DFT results

r²SCAN+rVV10 gives orthorhombic Cs$_{3}$AuS [No. 62] a zz component of the Au electric-field-gradient tensor in its principal axis system of 3.72 ×10²¹ V/m², an asymmetry parameter of the electric field gradient at Au of 0.68, an abs(C$_{Q}$) for Au of 49.2 MHz and a highest NQR transition frequency for Au of 26.4 MHz. r2SCAN gives tetragonal RhPd$_{2}$Pt [No. 123] a zz component of the Pt electric-field-gradient tensor in its principal axis system of -2.70 ×10²¹ V/m² and an asymmetry parameter of the electric field gradient at Pt of 0.00. r2SCAN gives K4AuO4 [I4/m] a zz component of the Au electric-field-gradient tensor in its principal axis system of 9.06 ×10²¹ V/m² and an asymmetry parameter of the electric field gradient at Au of 0.00. r2SCAN gives Ir-193 Moessbauer spectrometry of tetragonal Y$_{2}$IrPt$_{3}$Ge$_{4}$ [No. 115] an Ir Mössbauer ΔE$_{Q}$ of -1.92 mm/s, a zz component of the Ir electric-field-gradient tensor in its principal axis system of -12.4 ×10²¹ V/m² and an asymmetry parameter of the electric field gradient at Ir of 0.00.